First-principles data

Q: What does DFT-HSE06 give for a Zr substitutional on La adjacent to a F substitutional on O in hexagonal lanthanum oxide (charge -1, spin 1/2, on the O site with 6 La at a mean 2.73 Å, about C1 symmetry, nucleus: La with 7 O at 2.30 to 2.92 Å, 3.68 Å from the atom with the most spin) (remark: the cell is far too small for this state; the isotropic part lacks core polarization)?
A: The isotropic hyperfine constant a_iso of ¹³⁹La is 4.69 MHz and the lanthanum-139 axial hyperfine parameter b (with A∥ = a + 2b) is 6.91 MHz.

Q: What does DD-PBE0 on HSE06 geometries give for a La substitutional on Al adjacent to a La substitutional on Al in α-alumina (charge -1, spin 1/2, about C1 symmetry, nucleus: La with 10 O at 2.18 to 3.04 Å, part of the defect and with the most spin) (remark: hardly checked against measurements for such a metal; the orbital term is left out, and may be large; the isotropic part lacks core polarization)?
A: The isotropic hyperfine constant a_iso of ¹³⁹La is 112 MHz and the lanthanum-139 axial hyperfine parameter b (with A∥ = a + 2b) is 8.07 MHz.

Q: What does r²SCAN on HSE06 geometries give for a La substitutional on Hf adjacent to an Al substitutional on Hf in m-hafnium oxide (charge -1, spin 1/2, about C1 symmetry, nucleus: La with 8 O at 2.23 to 3.26 Å, part of the defect, 2.47 Å from the atom with the most spin) (remark: this charge is never the stable one; the isotropic part lacks core polarization)?
A: The isotropic hyperfine constant a_iso of ¹³⁹La is 99.7 MHz and the lanthanum-139 axial hyperfine parameter b (with A∥ = a + 2b) is 22.0 MHz.

Q: What does DD-PBE0 on HSE06 geometries give for a H interstitial defect adjacent to a La substitutional on Zr in monoclinic zirconia (charge -1, spin 1/2, about C1 symmetry, nucleus: La with 7 O at 2.26 to 2.46 Å, part of the defect, 3.61 Å from the atom with the most spin) (remark: hardly checked against measurements for such a metal; this charge is never the stable one; the isotropic part lacks core polarization)?
A: The isotropic hyperfine constant a_iso of ¹³⁹La is -3.80 MHz and the lanthanum-139 axial hyperfine parameter b (with A∥ = a + 2b) is 0.47 MHz.

Task: estimate the DFT-HSE06 result for La on Hf's site next to P on Si's site in HfSiO4 [I41/amd] (charge -1, spin 1/2, about C1 symmetry, nucleus: La with 8 O at 2.31 to 2.49 Å, part of the defect, 3.84 Å from the atom with the most spin) (remark: this charge is never the stable one; the isotropic part lacks core polarization).
Answer: isotropic hyperfine constant a_iso of ¹³⁹La 3.40 MHz and lanthanum-139 axial hyperfine parameter b (with A∥ = a + 2b) 0.40 MHz

Task: estimate the DD-PBE0 on HSE06 geometries result for F on O's site next to La on Zr's site in HfZrO4 [Pc] (polar orthorhombic phase, Hf and Zr in alternate (001) planes, charge +1, spin 1/2, on the O site with 2 Hf and 1 Zr at a mean 2.11 Å, about C1 symmetry, nucleus: La with 7 O at 2.29 to 2.94 Å and 1 F at 2.47 Å, part of the defect, 2.32 Å from the atom with the most spin) (remark: a lower, rearranged state exists; the isotropic part lacks core polarization).
Answer: isotropic hyperfine constant a_iso of ¹³⁹La 103 MHz and lanthanum-139 axial hyperfine parameter b (with A∥ = a + 2b) 49.0 MHz